Calculated properties

Crystal; Symmetry; Case; Method; Remark; Result
Fe14CoPt; I4/mmm; -; MACE-MPA-0 (machine-learned potential); -; bulk elastic modulus 204 GPa
SrFeAl2; Cmcm; -; GGA-PBEsol; not the ground state; ΔE_f -0.09 eV atom⁻¹
ScYSe3; P2_1/m; -; GGA-PBEsol; doubtful; "relative permittivity ε_r (electronic contribution, averaged over directions) 8.610; static refractive index n(0) averaged over directions 2.934"
HfPd8; I4/mmm; -; r2SCAN+rVV10; -; ΔE_f -0.46 eV atom⁻¹
ScTiP2; R-3m; at the lattice parameters of ScHfP2; DFT-LDA; -; theoretical energy band gap 0.00 eV
C5H4N2O2; P21/m; -3% uniaxial strain along [010], other dimensions held; HSE06+D3; doubtful; hole eff. mass (directional harmonic avg.) 6.371 m₀
Ga2Si2S7; C2/m; -; r²SCAN; -; "ρ 2.918 g/cc; nearest-neighbor distance averaged over all atoms 2.160 Å; unit cell dimension a 9.318 Å; b 9.569 Å; length of lattice vector c 6.069 Å; interaxial angle β in the conventional cell 117.9 deg"
RbYbBr3; Pm-3m; -; r2SCAN+SOC; 4f levels left out; theoretical E_g (direct) 4.928 eV